[r²SCAN+SOC] Pt₂Te (space group P6₃/mmc), iodine substitutional on tellurium, 1 in 8: ΔE_sub = 1.29 eV
[GGA-PBEsol] HfNiSi₂Ti (space group I4̄m2), niobium substitutional on hafnium, 1 in 5: ΔE_sub = 0.74 eV
[GGA-PBEsol] Ti3CrAl2C2 (space group P3m1), Sc substituting for Ti (site 3 of 3), 1 in 12: ΔE_sub = 0.87 eV
[GGA-PBEsol] GaNTi₂ (space group P6₃/mmc), gold substitutional on gallium, 1 in 8: ΔE_sub = 0.38 eV
[r2SCAN meta-GGA] tilasite (AsCaFMgO₄), phosphorus substitutional on arsenic, 1 in 4: ΔE_sub = -3.94 eV
[HSE06 hybrid DFT] MoVSe4 (space group Pmma), Bi substituting for Se (next to 1 Mo and 2 V), 1 in 16 (remark: doubtful: it includes the strain energy of another functional's geometry): ΔE_sub = 1.58 eV
[r2SCAN meta-GGA] B₂Ti (space group P3̄m1), zirconium substitutional on titanium, 1 in 18: ΔE_sub = 0.71 eV
[GGA-PBEsol] BiCl₆Cu₂Tl (space group R3̄), lead substitutional on bismuth, 1 in 4: ΔE_sub = 0.03 eV
[DFT-LDA] wurtz-stannite Ag₂CdGeS₄, arsenic substitutional on sulfur (site 2 of 3), 1 in 16 (remark: doubtful: it includes the strain energy of another functional's geometry): ΔE_sub = 1.66 eV
[HSE06 hybrid DFT] Mo₃NbSe₄Te₄ (space group P3m1), chromium substitutional on molybdenum (next to 6 Se), 1 in 9 (remark: doubtful: it includes the strain energy of another functional's geometry): ΔE_sub = 0.85 eV
[r²SCAN-L] In₆Sn (space group R3̄), cadmium substitutional on tin, 1 in 5 (remark: doubtful: it includes the strain energy of another functional's geometry): ΔE_sub = -0.02 eV
[vdW-DF3-opt1] ordered PdGe₀.₅Si₀.₅ (space group P4mm), platinum substitutional on palladium (10-fold site), 1 in 16 (remark: doubtful: it includes the strain energy of another functional's geometry): ΔE_sub = -0.07 eV
[r²SCAN+rVV10] Mo₂NbReTe₈ (space group Pmm2), bismuth substitutional on tellurium (site 4 of 4), 1 in 32: ΔE_sub = 1.54 eV
[GGA-PBEsol] ordered In₀.₇₅Al₀.₂₅P₀.₆₂₅As₀.₃₇₅ (space group P1), silicon substitutional on aluminum (next to 2 As and 2 P), 1 in 4 (remark: doubtful): ΔE_sub = 1.50 eV
[r²SCAN+SOC] Sr2Cu3ZnSn4 (space group C222), Bi substituting for Sn (site 1 of 3), 1 in 12 (remark: doubtful: it includes the strain energy of another functional's geometry): ΔE_sub = 0.36 eV
[optPBE-vdW] alpha-Ta2C (space group P-3m1), Ni substituting for Ta, 1 in 18: ΔE_sub = 2.48 eV
[HSE06+D3(BJ)] 1T-SiTe2 (space group P-3m1), Nb substituting for Si, 1 in 18: ΔE_sub = -0.55 eV
[SevenNet-0 (machine-learned potential)] B2 PdCu (space group Pm-3m), Ti substituting for Pd, 1 in 16: ΔE_sub = -1.16 eV
[GGA-PBEsol] InNiO₃ (space group R3c), tin substitutional on nickel, 1 in 8 (remark: doubtful): ΔE_sub = -2.24 eV
[r2SCAN meta-GGA] spinel Ga₂O₄Zn, nickel substitutional on zinc, 1 in 4 (remark: doubtful: the run may have ended in a false, metastable or unconverged electronic or spin state): ΔE_sub = 2.31 eV
[GGA-PBEsol] AlLaPt (space group Pnma), zinc substitutional on platinum, 1 in 8: ΔE_sub = 2.14 eV
[HSE06 hybrid DFT] AlCoRuTa (space group F4̄3m), nickel substitutional on cobalt, 1 in 8 (remark: doubtful): ΔE_sub = 0.09 eV
[GGA-PBEsol] CSi₅ (space group Cm), aluminum substitutional on silicon (site 3 of 10), 1 in 30: ΔE_sub = 0.01 eV
[r²SCAN+rVV10] ordered W₀.₂₅Mo₀.₇₅S₁.₅Te₀.₅ (space group P3m1), chromium substitutional on molybdenum (site 1 of 3), 1 in 9: ΔE_sub = 1.31 eV
[HSE06 hybrid DFT] BaIn₉Ir₂ (space group P6/mmm), zinc substitutional on indium (10-fold site), 1 in 18: ΔE_sub = 0.25 eV
[GGA-PBEsol] AuCrMn₂N (space group P2), arsenic substitutional on gold, 1 in 6: ΔE_sub = 0.06 eV
[GGA-PBEsol] Cl₆CsV (space group F4̄3m), germanium substitutional on vanadium, 1 in 4: ΔE_sub = 2.65 eV
[DFT-LDA] 2H-NbS₂, strontium substitutional on niobium, 1 in 8 (remark: doubtful: it includes the strain energy of another functional's geometry): ΔE_sub = 2.83 eV
[r2SCAN meta-GGA] ordered BaSe₀.₂₅Te₀.₇₅ (space group Cmmm), phosphorus substitutional on selenium, 1 in 4 (remark: doubtful): ΔE_sub = 3.36 eV
[r2SCAN meta-GGA] LaRh₂Zn₅ (space group Immm), silver substitutional on zinc (9-fold site), 1 in 20: ΔE_sub = 0.56 eV
[GGA-PBEsol] Mg₂O₃Zn (space group P4/mmm), bismuth substitutional on zinc, 1 in 8: ΔE_sub = 4.75 eV
[HSE06 hybrid DFT] CaInNSr₂ (space group P4/mmm), zirconium substitutional on strontium, 1 in 16 (remark: doubtful: it includes the strain energy of another functional's geometry): ΔE_sub = -1.85 eV